Calculated properties

DFT-r2SCAN predicts that Ca5 Zn4 (C2/m, monoclinic) has a 3d-projected electron count per Zn site in the occupied bands of 10 and an occupied Zn 3d band center relative to the Fermi level of -7.31 eV.

DFT-r2SCAN predicts that Fe1 P1 Ru1 (Pnma, orthorhombic) has a 3d-projected electron count per Fe site in the occupied bands of 6.9, an occupied Fe 3d band center relative to the Fermi level of -2.46 eV, a 4d-projected electron count per Ru site in the occupied bands of 7.3, an occupied Ru 4d band center relative to the Fermi level of -2.93 eV, a 3p-projected electron count per P site in the occupied bands of 3.5 and an occupied P 3p band center relative to the Fermi level of -5.84 eV.

r2SCAN+rVV10 gives C14H17NO3S (P2_1, monoclinic) a 2p-projected electron count per N site in the occupied bands of 4.0, an occupied N 2p band center relative to the valence band maximum of -7.42 eV, a 3p-projected electron count per S site in the occupied bands of 1.4 and an occupied S 3p band center relative to the valence band maximum of -6.04 eV.

DFT-r2SCAN gives Ni1 Pb2 Zr6 (P-62m, hexagonal) a 6p-projected electron count per Pb site in the occupied bands of 3.0 and an occupied Pb 6p band center relative to the Fermi level of -2.54 eV.